DFT results

monoclinic C8H12Ag2FeN4O2S2 (space group P2_1/c)
functional: r2SCAN+rVV10
EFG V_zz (Ag): -34.8 ×10²¹ V/m²
quadrupole asymmetry parameter for silver: 0.02
EFG V_zz (Fe): 6.41 ×10²¹ V/m²
quadrupole asymmetry parameter for iron: 0.18
EFG V_zz (O): 17.0 ×10²¹ V/m²
quadrupole asymmetry parameter for oxygen: 0.33

monoclinic H2Mg3Mo2O10 (space group P2_1/c)
functional: r2SCAN
EFG V_zz (Mo): -4.13 ×10²¹ V/m²
quadrupole asymmetry parameter for molybdenum: 0.68
unsigned quadrupole coupling constant (QCC) of Mo: 2.20 MHz
frequency of the uppermost Mo NQR line: 0.613 MHz
EFG V_zz (H): 4.18 ×10²¹ V/m²
quadrupole asymmetry parameter for hydrogen: 0.01